Formula; Case; Functional; Remark; Bader net atomic charge on the reacting B atom, transition state [e]; Bader net atomic charge on the reacting C atom, transition state [e]
α-cristobalite SiO2(101) with 4.9 single silanols per nm²; "reaction O-BMe2* + O3 → O-BMe(OOOMe)* (oxidant's insertion; following O-H* + BMe3 → O-BMe2* + CH4; the grafted B is bonded to one O of the surface), 1.63 nm² cell"; r²SCAN+rVV10; other bonds change too; 2.17; -0.61